{"formula": "tantalum selenide (TaSe2)", "case": "2D sheet, -1.5% uniaxial strain along the shortest lattice vector", "xc": "PET-MAD-S 1.6 (machine-learned potential)", "E_strained − E_unstrained [meV/atom]": 1.837, "in-plane uniaxial stress (+ tensile, − compressive) [N/m]": -1.085}
{"formula": "Sn3SeTe2", "sg": "C2/m", "xc": "r2SCAN", "atomic volume [Å3/atom]": 30.6}
{"formula": "cadmium nickel oxide (Cd4NiO5)", "sg": "R-3m", "xc": "r2SCAN", "largest local magnetic moment (spin contribution) [Bohr magnetons]": 1.650}
{"formula": "B1 PbTe", "xc": "GW (G0W0 from PBE)", "calculated minimum direct band gap [eV]": 1.086, "measured": "smallest direct gap 0.32 eV (rocksalt, 300 K, direct)"}